{"compound": "fluorinated bixbyite Y2O3(111), with 9.3 F per nm²", "system": "surface Y atom (bonded to 3 O and 4 F; 1.2 Å below the surface's top heavy atom; one of 5 alike)", "method": "HSE06 ΔSCF on r2SCAN+rVV10 geometries", "remark": "its lab check passed, but had no case like this; one of several forms of this termination; less sure for a transition metal in a compound", "core-level Y 3d5/2 binding-energy shift (relative to the substrate's own line) [eV]": 1.60}
{"compound": "a-In–Ga–Zn–O with cation ratio In:Ga:Zn = 4:1:1", "system": "O atom (bonded to 3 In and 1 Zn; 3.05 Å from the defect) at an O vacancy holding one H (charge -1; as H on metal; the missing O was bonded to 3 In and 1 Ga; nearest metals In at 1.6 Å, In at 1.7 Å, In at 2.5 Å, In at 3.3 Å and In at 3.4 Å)", "method": "LAK on r2SCAN geometries", "remark": "such values missed their lab check; a learned potential made the glass; it may ionize in a larger cell; metals trap two of the electrons, and in HSE06 such forms are almost never as stable as charge +1", "quadrupole coupling C_Q of ¹⁷O [MHz]": -2.20}
{"compound": "anatase TiO2", "space_group": "I41/amd", "system": "C migration by the vacancy mechanism, path: the lowest for long-range travel along one line, on O's site, paired with a vacancy of O, charge 0", "method": "HSE06", "remark": "a rival form or path lies close; not checked against measurements", "lowest principal value of the saddle's elastic dipole less the ground state's orientation average (positive if it expands the crystal) [eV]": -1.0, "middle principal value of the saddle's elastic dipole less the ground state's orientation average (positive if it expands the crystal) [eV]": 2.2, "highest principal value of the saddle's elastic dipole less the ground state's orientation average (positive if it expands the crystal) [eV]": 8.3}
{"compound": "a-In2O3", "system": "O atom (bonded to 4 In; 2.73 Å from the defect) at an O vacancy holding two H (charge 0; as two H on metals; the missing O was bonded to 4 In; nearest metals In at 2.0 Å, In at 2.2 Å, In at 2.3 Å, In at 2.6 Å and In at 3.7 Å)", "method": "HSE06 on r2SCAN geometries", "remark": "such values missed their lab check; a learned potential made the glass", "quadrupole coupling C_Q of ¹⁷O [MHz]": 3.25}
{"compound": "hydroxylated monoclinic HfO2(-111), with 2.3 terminal OH and 2.3 bridging OH per nm²", "system": "surface Hf atom (bonded to 6 O, and to Br of the adsorbate; 1.6 Å below the adsorbate-free surface's top heavy atom; one of 3 alike) beside intact adsorbed HfBr4, coverage 0.76 per nm²", "method": "PBEsol ΔSCF on r2SCAN+rVV10 geometries", "remark": "its lab check passed, but had no case like this; at best metastable, as a reacted form is lower; a bond of the surface opens; less sure for a transition metal in a compound", "core-level Hf 4f7/2 binding-energy shift (relative to the substrate's own line) [eV]": 0.12}
{"compound": "ordered PbZr0.5Ti0.5O3", "space_group": "R3m", "system": "silicon substitutional on oxygen, occupying the 9b position, with site-to-neighbor distances to 1 Ti and 1 Zr averaging 2.05 Å", "method": "r2SCAN with HSE06 band edges", "zero phonon line (hole capture at charge +2) [eV]": 2.56, "relaxation energy (hole capture at charge +2) [eV]": 0.84, "mean phonon energy (hole capture at charge +2) [meV]": 46, "classical barrier to nonradiative capture (hole capture at charge +2) [eV]": 0.89, "emission width at 300 K (hole capture at charge +2) [eV]": 0.55}
{"compound": "antipolar orthorhombic (Pbca) HfO2 with Te on 3.12% of the cation sites", "system": "stress-free, one quasi-random Hf31TeO64 cell", "method": "PBEsol", "remark": "not checked against measurements", "energy relative to the polar Pca21 phase [meV per formula unit]": -13.4}
{"compound": "hydroxylated monoclinic ZrO2(-111), with 4.5 bridging OH per nm²", "system": "O atom (in HO2; bonded to O, and to 2 Zr of the surface; accepting an H bond from O) of reacted H2O2 (split into HO2 (on Zr) and H (on O)), coverage 0.75 per nm²", "method": "r2SCAN on r2SCAN+rVV10 geometries", "remark": "other products may be lower", "Bader charge of O (ground state) [e]": -0.68}